Within phonons alone in PBEsol, at 300 K, Ti3SnC2 (R3m) is found to have an electron mean free path at 300 K of 17.5 nm.
rock-salt LuSe (Fm-3m) was studied in phonons alone in PBEsol, at 300 K, where its electron mean free path at 300 K equals 3.1 nm.
Within phonons alone in PBEsol, at 300 K, S2ThY (P4/mmm, no. 123) is found to have an electron mean free path at 300 K of 9.2 nm.
Within phonons alone in PBEsol, at 300 K, ScMg2NbC (P3m1) is found to have an electron mean free path at 300 K of 10.8 nm.
Within phonons alone in PBEsol, at 300 K, CaSnZn (P63mc, no. 186) is found to have an electron mean free path at 300 K of 27.2 nm.
C2LaRh (Amm2, no. 38) was studied in phonons alone in r2SCAN, at 300 K, where its electron mean free path at 300 K equals 8.4 nm.
Within phonons alone in PBEsol, at 300 K, N6Sc3Ta2 (C2/m, no. 12) is found to have an electron mean free path at 300 K of 5.0 nm.
Within phonons alone in PBEsol, at 300 K, Ti2SbP (P63/mmc) is found to have an electron mean free path at 300 K of 13.3 nm.
Within phonons alone in PBEsol, at 300 K, α-CTa2 is found to have an electron mean free path at 300 K of 17.9 nm.
Nb3Bi2 (I4/mmm) was studied in phonons alone in PBEsol, at 300 K, where its electron mean free path at 300 K equals 4.8 nm.
Within phonons alone in PBEsol, at 300 K, AlCHfTa (P-6m2, no. 187) is found to have an electron mean free path at 300 K of 8.8 nm.
rock-salt LaO (Fm-3m) was studied in phonons alone in PBEsol, at 300 K, where its electron mean free path at 300 K equals 6.0 nm.
Within phonons alone in PBEsol, at 300 K, rocksalt NTh (Fm-3m, no. 225) is found to have an electron mean free path at 300 K of 7.8 nm.
Within phonons alone in PBEsol, at 300 K, LiBaSn3 (I4mm) is found to have an electron mean free path at 300 K of 8.5 nm.
Within phonons alone in PBEsol, at 300 K, BCaNPd (P4/nmm, no. 129) is found to have an electron mean free path at 300 K of 9.3 nm.
Within phonons alone in PBEsol, at 300 K, AlCdLi2 (F-43m, no. 216) is found to have an electron mean free path at 300 K of 18.3 nm.